We ran HSE06 on Pt4Ag3 [I4/mmm] and found that its near-Fermi-level density of states (DOS, window half-width ≈ 0.2 eV) is 0.554 states/eV per atom.